Computed values

strained cells' levels (r²SCAN, without spin-orbit coupling) gives silver gallium telluride [I$\bar{4}$2d] (temperature: 600, bands: hse06, carriers: holes, doping: 19) a valence-band deformation potential of 2.6 eV.
r²SCAN gives Nd$_2$Cd$_3$Zn$_3$Ge$_3$ (neodymium cadmium zinc germanide) [P$\bar{6}$2m] a fully quasi-harmonic mean linear thermal expansivity at T = 300 K computed with r2SCAN of 18.4 10⁻⁶/K, a proportion of the positive part of the thermal expansion coefficient α at 300 K cancelled by phonons with Grüneisen parameter γ < 0, from the r2SCAN functional of 0.00 % and a product of the modulus of elasticity E and the squared mean coefficient of linear thermal expansion at 300 K from r²SCAN of 34.3 J/(m³ K²).